{"formula": "formation of H3Si–BF–NH2 from BF and H3Si–NH2 by insertion", "xc": "CCSD(T) at the basis limit", "binding energy of the complex [kJ/mol]": 1.95, "insertion barrier [kJ/mol]": 29.37, "reaction energy [kJ/mol]": -253.77}
{"formula": "Cu Σ5(210) GB + O_i (site 2, ×2 cell)", "xc": "HSE06 (on a learned potential's structure, coarse mesh)", "segregation energy per defect [eV]": -0.98, "boundary energy [J/m²]": 0.31}